{"formula": "full-Heusler Fe2NbAl", "sg": "Fm-3m", "xc": "r²SCAN with spin–orbit coupling", "remark": "The undoped crystal's own electrons and holes change the coefficient by 10 μV/K or more up to 10¹⁸ per cm³ at 600 K and up to 10²⁰ at 900 K, and the second set's often at heavier doping and lower temperature too. Those values hang on the gap, and on giving electrons and holes the same relaxation time", "Seebeck coefficient S of the undoped material at 300 K [μV/K]": -20, "Seebeck coefficient S of the undoped material at 600 K [μV/K]": 116, "Seebeck coefficient S of the undoped material at 900 K [μV/K]": 103}